Computed values

Crystal & Symmetry & Functional & Theoretical VBM–CBM gap [eV] \\
\hline
Ba4Sb2O & Pcca & DD-r2SCANH with spin-orbit coupling & 1.1 \\
RaGe & P212121 & HSE06 & 0.2 \\